crystal	space group	system	functional	remark	result
ZrGeSb	Pnma	species: O2	r²SCAN	-	energy given off on taking up O2 9.28 eV per molecule; mass that the first step takes up as O2 11.2 %
KAuCl3	C2/m	-	r2SCAN+rVV10	-	computed Kane energy of the transition across the least direct gap 1.86 eV
UOCl₄	I4/m, tetragonal	-	r2SCAN+D4	-	magnetic moment 0.00 μB per atom
Li₇Pb₂	P3̄m1, trigonal	-	r²SCAN	-	magnetic moment 0.00 μB per atom
Sc₃OsC₄	Immm, orthorhombic	-	r²SCAN	-	highest vibration at Γ, without the longitudinal shift 1100 cm⁻¹; lowest optical vibration 177 cm⁻¹; root-mean-square frequency of the vibrations 480 cm⁻¹
CaP₄	P2₁/c, monoclinic	-	r²SCAN	-	formation energy -0.60 eV per atom
NaCu3P	P4/nmm	no spin	r2SCAN+rVV10	-	formation energy -0.19 eV per atom
PtCuSn2	P-3m1	-	r²SCAN	-	volume 19.5 Å³ per atom
Rb₃Au₃Bi₂	R3̄m, rhombohedral	-	r²SCAN	-	density 7.61 g/cm³; cohesive energy 2.58 eV/atom
Ba2B3S6I	R32	-	HSE	-	volume 29.0 Å³ per atom
Si₂(CN₂)N₂	Aea2, orthorhombic	-	r2SCAN+D4	-	electron effective mass 1.05 electron masses
NaTh₂N₃	Immm, orthorhombic	-	GGA-PBEsol	without LO-TO splitting	highest zone-center phonon 505 cm⁻¹